1. gaseous SiH2(iBu), name: dihydrido(isobutyl)silicon: r2SCAN-D4//ωB97X-D3(BJ) (remark: not checked against measurements) vertical ionization potential 8.00 eV, AIE 6.82 eV, VEA 0.50 eV, vertical detachment energy (VDE) of the anion 1.58 eV
2. α-cristobalite SiO2(101) with 4.9 single silanols per nm², C atom (in a molecule with no bond to the surface; bonded to 3 H and Hf) of intact adsorbed Hf(MeCp)2Me(OMe), coverage 0.61 per nm²: r2SCAN ΔSCF on r2SCAN+rVV10 geometries (remark: its lab check passed, but had no case like this) C 1s BE (vs. E_vac of the adsorbate-free surface, one-point calibration to experiment) 288.49 eV